At the vdW-DF2 level, a 2D slab of monoclinic S3Se5Sn4 (space group Cm) (thickness of 2 layers) (remark: doubtful) shows an electron affinity (EA) of 5.6 eV.

At the DFT-LDA level, AlIn3As4 (space group P-43m) shows an excess enthalpy over a mechanical mixture of F-43m InAs and F-43m AlAs of 7.069 meV per atom.

According to r2SCAN meta-GGA, the tetragonal FeLaSi(100) surface (space group P4/nmm) (10.1 Å thick layer) (remark: doubtful) has a near-Fermi-level density of states (DOS, window half-width ≈ 0.2 eV) of 0.986 states/eV per atom.

According to GGA-PBE, a neutral Cu interstitial in InAl5N6 (space group Cm) (36-atom cell, from the pure elements) has an energy of formation of 5.8 eV.

At the r2SCAN meta-GGA level, triclinic NbO5Ta (space group P1) shows an excess enthalpy over a mechanical mixture of Cm Ta2O5 and Cm Nb2O5 of 4.711 meV per atom.

At the GGA-PBE level, the tetragonal zinc(II) oxide(100) surface (space group P4_2/mnm) (8.3 Å thick layer) (remark: doubtful: it includes the strain energy of another functional's geometry) shows an E_surf of 0.6 J/m².

At the PET-OMAD-S (machine-learned potential) level, orthorhombic HfN2Zr (space group Pmmn) shows a formation energy from the elements of -1.9 eV per atom.

According to MACE-MPA-0 (machine-learned potential), Si substituting for P in GaP (space group P3m1) (1 in 18) has a ΔE_sub of 1.2 eV.